Nb$_{2}$VPt (P4$_{2}$/mmc, no. 131) was studied in DFT (PBEsol), where its DOS within ~0.4 eV of E$_{F}$ equals 1.176 states/eV per atom, its electron spin polarization in an energy window around E$_{F}$ equals 2.95 % and its maximum local spin moment equals 0.163 Bohr magnetons.
A Nb dopant on a vanadium site (next to 4 Ti and 4 V) in TiV$_{2}$Ir (F$\bar{4}$3m, no. 216) (1 out of 16) was studied in DFT (r2SCAN), where its DOS within ~0.4 eV of E$_{F}$ equals 0.816 states/eV per atom.
A Ni dopant on a Zn site in Ti$_{2}$ZnN MAX phase (1 out of 8) was studied in DFT (PBEsol), where its DOS within ~0.4 eV of E$_{F}$ equals 0.601 states/eV per atom.
Within DFT (PBEsol), Sr$_{2}$RuPt$_{3}$Ge$_{4}$ (P$\bar{4}$m2, no. 115) (remark: doubtful: it relaxed to a cell whose proportions differ from the given one's by over 8%) is found to have a DOS within ~0.4 eV of E$_{F}$ of 0.428 states/eV per atom.